Calculated properties

[HSE06 ΔSCF on r2SCAN+rVV10 geometries] amorphous SiO2 with 4.1 Si-CH3 per nm², C atom (in a molecule with no bond to the surface; bonded to 2 H and 2 C; one of 2 alike) of intact adsorbed BuPO3H2, coverage 0.69 per nm² (remark: its lab check passed, but had no case like this; one small patch, and a learned potential made the glass): BE(C 1s) relative to E_vac of the surface prior to adsorption (single-line experimental calibration) = 289.85 eV